First-principles data

Q: What does DFT (r2SCAN) give for an O atom (bonded to 2 In, 1 Ga and 1 Zn; 2.86 Å from the defect) at an O vacancy holding one H (charge +1; as H on metal; the missing O was bonded to 2 In and 1 Ga; nearest metals Ga at 1.8 Å, In at 2.3 Å, In at 2.4 Å, Ga at 3.3 Å and Zn at 3.4 Å) in a-InGaZnO4 at a low density of 4.75 g/cm³ (remark: not checked against measurements; a learned potential made the glass; without the cell's charged background, about 0.2 eV higher per unit of positive charge; with the core hole its sign may differ)?
A: The initial-state O 1s core-level binding energy shift relative to the O average in the defect-free film is 0.69 eV and the O 1s binding energy shift in the initial-state approximation, relative to the same atom without the defect is 0.08 eV.

Task: estimate the DFT (r2SCAN) result for an O atom (bonded to 1 In, 2 Ga and 1 Zn; 3.17 Å from the defect) at interstitial H (charge +1; as a hydroxyl; nearest metals Ga at 2.3 Å, Zn at 2.5 Å, In at 2.7 Å, Ga at 2.7 Å and Zn at 2.8 Å) in amorphous multicomponent oxide with In, Ga and Zn cations in a mole ratio of 2:1:1 (remark: not checked against measurements; a learned potential made the glass; without the cell's charged background, about 0.2 eV higher per unit of positive charge; with the core hole its sign may differ).
Answer: initial-state O 1s core-level binding energy shift relative to the O average in the defect-free film 0.75 eV and O 1s binding energy shift in the initial-state approximation, relative to the same atom without the defect 0.22 eV

Task: estimate the DFT (r2SCAN) result for an O atom (bonded to 1 In, 2 Ga and 1 Zn; to 1 In and 2 Ga without the defect; 3.02 Å from the defect) at interstitial H (charge -1; as H on metal; nearest metals Zn at 1.7 Å, In at 1.9 Å, Ga at 2.9 Å, Zn at 3.4 Å and Zn at 3.5 Å) in amorphous multicomponent oxide with In, Ga and Zn cations in a mole ratio of 1:1:2 (remark: not checked against measurements; a learned potential made the glass; usually not the lowest form at this charge; without the cell's charged background, about 0.2 eV higher per unit of positive charge; with the core hole its sign may differ).
Answer: initial-state O 1s core-level binding energy shift relative to the O average in the defect-free film 1.10 eV and O 1s binding energy shift in the initial-state approximation, relative to the same atom without the defect 0.33 eV

Task: estimate the DFT (r2SCAN) result for an O atom (bonded to 2 In and 1 Ga; 1.61 Å from the defect) at interstitial H (charge +1; as a hydroxyl; nearest metals Ga at 2.5 Å, In at 2.6 Å, In at 2.6 Å, In at 2.9 Å and In at 2.9 Å) in amorphous indium gallium oxide with an atomic In:Ga ratio of 1:2 (remark: not checked against measurements; a learned potential made the glass; includes a lasting rearrangement of the glass; without the cell's charged background, about 0.2 eV higher per unit of positive charge; with the core hole its sign may differ).
Answer: initial-state O 1s core-level binding energy shift relative to the O average in the defect-free film 0.50 eV and O 1s binding energy shift in the initial-state approximation, relative to the same atom without the defect 0.53 eV

Q: What does DFT (r2SCAN) give for an O atom (bonded to 3 Ga; 2.60 Å from the defect) at an O vacancy holding one H (charge +1; as H on metal; the missing O was bonded to 3 Ga; nearest metals Ga at 1.8 Å, Ga at 2.2 Å, Ga at 2.3 Å, Ga at 2.8 Å and Ga at 3.4 Å) in amorphous In-Ga oxide (In:Ga = 1:5) (remark: not checked against measurements; a learned potential made the glass; without the cell's charged background, about 0.2 eV higher per unit of positive charge; with the core hole its sign may differ)?
A: The initial-state O 1s core-level binding energy shift relative to the O average in the defect-free film is 0.48 eV and the O 1s binding energy shift in the initial-state approximation, relative to the same atom without the defect is 0.40 eV.

Task: estimate the DFT (r2SCAN) result for an O atom (bonded to 3 In; 2.45 Å from the defect) at an O vacancy holding two H (charge 0; as two H on metals; the missing O was bonded to 2 In and 2 Ga; nearest metals Ga at 1.7 Å, Ga at 2.2 Å, In at 2.4 Å, In at 2.4 Å and Zn at 3.6 Å) in amorphous multicomponent oxide with In, Ga and Zn cations in a mole ratio of 4:2:3 (remark: not checked against measurements; a learned potential made the glass; with the core hole its sign may differ).
Answer: initial-state O 1s core-level binding energy shift relative to the O average in the defect-free film 0.01 eV and O 1s binding energy shift in the initial-state approximation, relative to the same atom without the defect 0.09 eV